Calculated properties

monoclinic zirconia [#14], pair made of Ga at the Zr position and Ge at the Zr position, charge 0, spin 1/2, about C1 symmetry, nucleus: Zr with 7 O at 2.07 to 2.24 Å, 3.89 Å from the atom with the most spin by r2SCAN on HSE06 geometries (remark: a lower, rearranged state exists; the isotropic part is numerically unsure by about 3 MHz; the isotropic part lacks core polarization; in a test radical the isotropic part was over 25% off the all-electron value) → a_iso(⁹¹Zr) 1.69 MHz
Ru(CH2CHCHCH2)(CO)3 adsorbed on Ru(0001) with a precoverage of 7.5 NH nm⁻², A = 1.59 nm² by optB88-vdW//rev-vdW-DF2 (remark: the same calculation in rev-vdW-DF2 missed its lab check on clean surfaces; a ligand is bound by another atom than usual; the layer has a lower arrangement that the search missed) → E_ad (negative = bound) -2.68 eV
amorphous HfO2 with 6.7 OH per nm², then modified (OH replaced by Cl: 3.3 per nm²), recoil ejection of Hf from the surface, kick along the outward normal to the Hf atom, which has 5 Hf-O and 2 Hf-Cl bonds to the surface and lies 3.39 Å below the highest atom, 1.19 nm² cell at 0 K by r²SCAN (remark: a learned potential made the glass) → mean length of its Hf-O bonds to the surface before the kick 2.10 angstrom, mean length of its Hf-Cl bonds to the surface before the kick 2.78 angstrom, Bader charge on the kicked Hf atom before the kick 2.58 e, average QTAIM charge of the Cl atoms directly bonded to it before the impulse -0.70 e, average QTAIM charge of the O atoms directly bonded to it before the impulse -1.32 e
additional rhenium atom in the amorphous Ti42Si8N50 matrix, optimized from starting points in the largest free-volume pockets, avg. over sites by PBEsol on r2SCAN geometries (remark: the same calculation in r2SCAN missed its lab check; a learned potential made the glass; the glass settled further at some sites; single hops understate the barrier to diffusion) → E_m of the easiest single hop 1.68 eV, insertion energy at the transition state of the easiest hop, with respect to bulk Re 2.30 eV
hexagonal boron nitride, Mg at the B position, at the measured lattice, charge +1, spin 1, about C3v symmetry, nucleus: B with 3 N at 1.44 to 1.45 Å, 3.43 Å from the atom with the most spin, mean of 3 alike by r2SCAN on HSE06 geometries → ¹¹B nuclear quadrupole coupling eQV_zz/h 3.75 MHz, N↑ − N↓ in the atom's Voronoi cell 0.000 electrons
N_O defect near the interface between amorphous Al2O3 and the amorphous InGaZnO4 beneath it, 2.6 Å into the amorphous Al2O3 from interface 2, at a site bonded to 2 Al, Fermi level at the VBM of amorphous InGaZnO4, against N2 molecules and O2 molecules by HISS (remark: one site in one model; not converged with the cell's size; its depth differs with its charge; not checked against measurements) → formation energy of the +3 charge state 0.07 eV, formation energy of the +2 charge state 1.09 eV
gaseous Hf(MeCp)2Me, name: methylbis(methylcyclopentadienyl)hafnium by G0W0@ωB97X-D3(BJ)//ωB97X-D3(BJ) (remark: not checked against measurements) → BE of occupied level 7 (levels counted from the highest, degeneracies grouped) 12.7 eV, BE of occupied level 8 (levels counted from the highest, degeneracies grouped) 13.4 eV, BE of occupied level 9 (levels counted from the highest, degeneracies grouped) 13.4 eV, BE of occupied level 10 (levels counted from the highest, degeneracies grouped) 13.6 eV, BE of occupied level 11 (levels counted from the highest, degeneracies grouped) 14.5 eV, BE of occupied level 12 (levels counted from the highest, degeneracies grouped) 14.6 eV
amorphous In-Zn-O with In:Zn = 1:2, In atom (bonded to 5 O; 3.63 Å from the defect) at an O vacancy holding one H (charge +1; as H on metal; the missing O was bonded to 2 In and 2 Zn; nearest metals Zn at 2.0 Å, In at 2.1 Å, Zn at 2.1 Å, In at 2.5 Å and Zn at 2.9 Å) by r²SCAN (remark: not checked against measurements; a learned potential made the glass; without the cell's charged background, about 0.2 eV higher per unit of positive charge; with the core hole its sign may differ) → initial-state indium 1s core-electron binding energy minus its mean value in the film without defects 0.00 eV, initial-state chemical shift of the In 1s XPS binding energy from the same atom's defect-free value 0.05 eV
α-quartz silica [#154], pair made of Hf at the Si position and an interstitial Cu atom, charge 0, spin 1/2, about C1 symmetry, nucleus: O with 1 Si at 1.59 Å and 1 Hf at 1.98 Å, 2.64 Å from the atom with the most spin by HSE06 (remark: this charge is never the stable one) → site-projected net spin of p character (PAW sphere) 0.061 electrons
germanium-I, pair made of a substitutional As impurity and a vacancy, at the measured lattice, charge 0, spin 1/2, about Cs symmetry, nucleus: Ge with 4 Ge at 2.44 to 2.47 Å, 4.19 Å from the atom with the most spin, mean of 2 alike by PBEsol on HSE06 geometries (remark: probably depends on the cell's size; sensitive to the k-mesh) → N↑ − N↓ in the atom's Voronoi cell 0.031 electrons
bixbyite yttrium oxide, pair made of Ca at the Y position and Si at the Y position, charge -1, spin 1/2, on the Y site with 6 O at a mean 2.28 Å and the Y site with 6 O at a mean 2.28 Å, about C1 symmetry, nucleus: Si with 4 O at 1.66 to 1.70 Å, part of the defect, 3.75 Å from the atom with the most spin by r2SCAN on HSE06 geometries (remark: this charge is never the stable one) → N↑ − N↓ in the atom's Voronoi cell 0.005 electrons
interstitial oxygen close to the interface of a-HfO2 on 1L WSe2, 0.1 Å into the monolayer WSe2 from interface 1, bonded to 1 Hf + 1 Se at charge 0, bonded to 3 Hf at charge -2 by HSE06+D3(BJ) (remark: one site in one model; this method missed its lab check) → A_iso(17O) of the atom with the highest spin population, q = -1 -135.7 MHz
a-InGaZnO (In:Ga:Zn = 3:2:1), In atom (with a share of the trapped electrons; neighbours O at 2.11, 2.11, 2.21, 2.45 and 2.50 Å; nearest metal Ga at 3.05 Å; 3.49 Å from the defect) at interstitial H (charge -1; as a hydroxyl; nearest metals Ga at 2.5 Å, In at 2.7 Å, In at 2.9 Å, In at 2.9 Å and In at 3.0 Å) by HSE06 on r2SCAN geometries (remark: such values missed their lab check, which had only other elements; a learned potential made the glass; it may ionize in a larger cell; metals trap two of the electrons, and in HSE06 such forms are almost never as stable as charge +1; includes a lasting rearrangement of the glass) → ¹¹⁵In C_Q -221 MHz, asymmetry parameter of the nuclear quadrupole interaction 0.55
polar Pca2₁ ZrO2 with cation-site fractions of 6.25% Ge and 6.25% Sn, fully relaxed, one Zr28Ge2Sn2O64 special quasirandom structure (SQS), single-domain, x_1 along the long axis and x_3 along P, with P referenced to fluorite by r²SCAN (remark: not checked against measurements; the polar phase is strongly distorted; uncertain, as one strain is very soft) → piezoelectric coefficient d33 -6.3 pm/V, piezoelectric coefficient d31 -17.7 pm/V, piezoelectric coefficient d32 -1.9 pm/V, piezoelectric coefficient d15 -29.0 pm/V, piezoelectric coefficient d24 12.5 pm/V
hexagonal germanium dioxide, pair made of Hf at the Ge position and an interstitial H atom, charge 0, spin 1/2, about C1 symmetry, nucleus: O with 2 Ge at 1.73 to 1.78 Å, 1.78 Å from the atom with the most spin by DD-PBE0 on HSE06 geometries (remark: this charge is never the stable one) → a_iso(¹⁷O) -37.6 MHz, ¹⁷O anisotropic HFCC A_aniso (A∥ = A_iso + 2A_aniso) -4.04 MHz, ¹⁷O quadrupole coupling constant -7.89 MHz, N↑ − N↓ in the atom's Voronoi cell 0.025 electrons
β-gallium oxide [#12], Pb at the Ga position, Ga sublattice position coordinated by 6 O atoms, mean separation 2.00 Å, total spin magnetization 1 μB (charge state 0), 0 μB (charge state -1) by HSE06 + one-dimensional multiphonon theory (remark: one charge is never the lowest (negative U); such values missed their lab check badly, and real capture can be far faster) → σ_n (direct multiphonon, 300 K, q = 0) 1.5e-13 cm², σ_n (direct multiphonon, 150 K, q = 0) 2.4e-13 cm², σ_n (direct multiphonon, 450 K, q = 0) 1.1e-13 cm², electron capture coefficient C_n at 300 K by direct multiphonon capture, initial charge state 0 3.4e-06 cm³/s, E_σ for electron capture near 300 K, initial charge state q = 0 -0.02 eV
gaseous MnBr3, name: manganese tribromide by G0W0@ωB97X-D3(BJ)//ωB97X-D3(BJ) (remark: not checked against measurements) → BE of occupied level 1 (levels counted from the highest, degeneracies grouped) 10.5 eV, BE of occupied level 2 (levels counted from the highest, degeneracies grouped) 10.5 eV, BE of occupied level 3 (levels counted from the highest, degeneracies grouped) 10.7 eV, BE of occupied level 4 (levels counted from the highest, degeneracies grouped) 10.8 eV, BE of occupied level 5 (levels counted from the highest, degeneracies grouped) 11.1 eV, BE of occupied level 6 (levels counted from the highest, degeneracies grouped) 11.3 eV
gas-phase dissociative ionization e⁻ + Ti(NHtBu)(OMe)3 → Ti(OMe)3⁺ + NHtBu + 2 e⁻ by r2SCAN-D4//ωB97X-D3(BJ) (remark: not checked against measurements) → 0 K thermochemical threshold energy 9.72 eV
SF6 on clean β-Si3N4(0001), molecular adsorbate, areal density 0.67 nm⁻² by rev-vdW-DF2//r2SCAN+rVV10 (remark: not checked against measurements; the surface is metastable, as it has a lower form; at best metastable, as a reacted form is lower in r2SCAN+rVV10) → energy of adsorption, negative when adsorption is favorable -0.27 eV
transition state for gas-phase ligand exchange between NiCl2 and GeH4 to give NiHCl and GeH3Cl, on the S = 1 surface by ωB97X-D3(BJ) → absolute value of the imaginary frequency 193 1/cm, nickel–germanium interatomic distance for the additional bond joining the reactants 2.97 angstrom, Mayer bond order (MBO) of the additional Ni–Ge bond linking the reactants 0.20, Hirshfeld group charge Q of the atoms originating from the first reactant -0.10 e, N_α − N_β on the first reactant fragment 1.84
Ni on W's site beside an adatom of H in free-standing monolayer 2H-WS2 by HSE06 (remark: such sites, shapes and spins missed their lab check) → shortest H–S bond length, charge state -1 1.35 angstrom, elevation of the hydrogen atom above the sheet's outer plane of atoms with charge -1 1.11 angstrom, H Bader charge, charge state -1 -0.02 e, total magnetic moment (spin only) in charge state -2 1 μB, shortest Ni–S bond length, charge state -2 2.26 angstrom, Ni Bader charge, charge state -2 0.64 e
gaseous CH3CH2NCH2, 10 Pa in 100 Pa of N2 by unimolecular rate theory on CCSD(T)//PBE0-D3(BJ) (remark: the same calculation in ωB97M-V missed its lab check on main-group rates; faster routes may be missing) → log10 of the upper-bound overall first-order rate of one-step unimolecular decomposition in s⁻¹ at 100 °C -23.0, log10 of the upper-bound overall first-order rate of one-step unimolecular decomposition in s⁻¹ at 200 °C -14.2, log10 of the upper-bound overall first-order rate of one-step unimolecular decomposition in s⁻¹ at 300 °C -8.6, log10 of the upper-bound overall first-order rate of one-step unimolecular decomposition in s⁻¹ at 400 °C -4.9, temperature giving an upper bound of 0.01 s⁻¹ on the total first-order rate constant for one-step unimolecular decomposition 510 °C
cassiterite (tin dioxide), Pt at the Sn position, charge +1, spin 1/2, about D2h symmetry, nucleus: Sn with 6 O at 2.06 to 2.11 Å, 3.73 Å from the atom with the most spin, mean of 4 alike by HSE06 (remark: the isotropic part lacks core polarization) → ¹¹⁹Sn isotropic hyperfine parameter 7.52 MHz, anisotropic ¹¹⁹Sn hyperfine coupling constant b (A∥ = a + 2b) -0.25 MHz
NH2/H-terminated Si(100)-(2×1) (one of each per dimer, all NH2 on the same side of the dimer row), band of the Si-N stretch of NH2 bonded to Hf and Si (one mode per cell) at the reacting site after the step N-H* + Hf(NEtMe)4 → N-Hf(NEtMe)3* + HNEtMe, simulation cell of 1.2 nm² by GGA-PBEsol (remark: the product may have lower forms) → harmonic normal-mode frequency 693 1/cm